Calculated properties

Within PBEsol, H/Br-terminated Si(111) (H:Br = 2:1, ε = −1.5%) is found to have a grafting energy of -0.258 eV per site.